gas-phase reaction GaHBr2 → GaBr2 + H / PBE0-D3(BJ) / reactant Ga-H distance to the leaving group 1.534 angstrom / cumulative Wiberg-Mayer bond order of the leaving ligand to the remaining fragment 0.89 / relaxed force constant of the bond that breaks 247 N/m / q_Bader(leaving ligand) in the reactant -0.30 e / electronic dissociation energy to unrelaxed fragments 316 kJ mol⁻¹
gas-phase reaction GaH2(NMe2) → GaH(NMe2) + H / PBE0-D3(BJ) / reactant Ga-H distance to the leaving group 1.546 angstrom / cumulative Wiberg-Mayer bond order of the leaving ligand to the remaining fragment 0.94 / relaxed force constant of the bond that breaks 233 N/m / q_Bader(leaving ligand) in the reactant -0.38 e / electronic dissociation energy to unrelaxed fragments 347 kJ mol⁻¹